## uranyl bromide in Pnma, N atom occupying an O lattice site (N_O)
the study of a defect (r2SCAN, against HSE06's band edges, with one trapped carrier's self-interaction removed) results
ΔE_f of the defect at midgap under optimal growth conditions for its formation: 3.66 eV

## yttrium(III) sulfide in Pnma, P atom occupying a S lattice site (P_S)
the study of a defect (r2SCAN+rVV10, against HSE06's band edges) results
ΔE_f of the defect at midgap under optimal growth conditions for its formation: 0.82 eV

## thallium(I) carbonate in C2/m, H interstitial (H_i)
the study of a defect (r2SCAN+rVV10, against HSE06's band edges) results
ΔE_f of the defect at midgap under optimal growth conditions for its formation: 0.48 eV

## cesium cadmium bromide Cs2CdBr6 in P2/m, H interstitial (H_i)
the study of a defect (r2SCAN+rVV10, against HSE06's band edges) results
ΔE_f of the defect at midgap under optimal growth conditions for its formation: 0.12 eV

## calcium mercury oxide CaHgO2 in R-3m, Na atom occupying a Ca lattice site (Na_Ca)
the study of a defect (r2SCAN, against HSE06's band edges, with one trapped carrier's self-interaction removed) results
ΔE_f of the defect at midgap under optimal growth conditions for its formation: 0.79 eV

## calcium copper sulfide CaCu2S2 in P4_2/m, H interstitial (H_i)
the study of a defect (r2SCAN, against HSE06's band edges) results
ΔE_f of the defect at midgap under optimal growth conditions for its formation: 2.10 eV

## scandium indium sulfide ScInS3 in I4_1/amd, P atom occupying a S lattice site (P_S)
the study of a defect (r2SCAN, against HSE06's band edges) results
ΔE_f of the defect at midgap under optimal growth conditions for its formation: 1.47 eV
defect emission peak energy: 1.02 eV
classical energy barrier to non-radiative capture at the defect: 0.56 eV